KY3O4F2 in No. 164 | r2SCAN+rVV10 | bulk modulus B_0: 91 GPa
NiGa2Se4 in No. 164 | r2SCAN+rVV10 | rigidity modulus: 23 GPa | Young's modulus: 59 GPa